First-principles data

* free-standing (101) slab of tetragonal (P42/nmc) ZrO$_{2}$ with 6 cation layers, hkl for a 3.6 × 3.6 × 5.2 Å cell, adsorbate-free, 1 Zr → Zn substitution + 1 O vacancy per 45 Å² cell, Zn in cation layer 1 from the surface: one-shot HSE06 on r2SCAN+rVV10 orbitals and geometries (remark: the same calculation in r2SCAN+rVV10 missed its lab check; the doped film is only metastable; the doped film is only metastable with the dopants in the middle; includes a rearrangement of a face with the dopants in the middle) ΔE$_{seg}$ from the slab center, negative if favorable -1.324 eV per Zn